First-principles data

## intermetallic Fe6CoAl in P4/mmm
mBEEF results
density of states within about 0.2 eV of the Fermi energy: 0.580 states/eV per atom
spin polarization P close to the Fermi level: -41.81 %
max. atomic spin moment m_s: 2.608 μB